DFT results

## gaseous CFCl3, name: trichlorofluoromethane
ωB97X-D3(BJ) results
C-F distance: 1.342 Å
C-Cl distance (center to ligand): 1.758 Å
Cl-C-Cl angle: 110 degrees
smallest Cl-C-F angle: 108 degrees
largest Cl-C-F angle: 109 degrees

## gaseous CF2Cl⁻, singlet, anion of: chlorodifluoromethyl radical
ωB97X-D3(BJ) results
C-F distance (center to ligand): 1.376 Å
C-Cl distance: 2.153 Å
Cl-C-F angle: 99 degrees
F-C-F angle: 101 degrees